We ran LAK on r²SCAN geometries on an In atom (with a share of the trapped electrons; neighbours O at 2.06, 2.15 and 2.23 Å; nearest metal Ga at 2.57 Å; 3.79 Å from the defect) at interstitial H (charge -1; as a hydroxyl; nearest metals Zn at 2.6 Å, Zn at 2.7 Å, Zn at 2.8 Å, In at 2.9 Å and In at 3.3 Å) in amorphous InGaZnO4 generated with a cooling rate of 270 K/ps (remark: such values missed their lab check, which had only other elements; a learned potential made the glass; metals trap two of the electrons, and in HSE06 such forms are almost never as stable as charge +1; includes a lasting rearrangement of the glass) and found that its nuclear quadrupole interaction constant C_Q(¹¹⁵In) is -359 MHz and its η (EFG) is 0.32.